Within r2SCAN meta-GGA, rhombohedral TmCu3S3 (R-3, No. 148) is found to have a m<sub>e</sub>* in the ab plane of 0.83 m_e and an effective electron mass in the c direction of 0.88 m_e.

CoIr2Ga3 (P4/mmm) was studied in r2SCAN meta-GGA, where its electron occupation of the 4p subshell per gallium atom equals 2.2 and its occupied Ga 4p band center relative to the Fermi level equals -5.11 eV.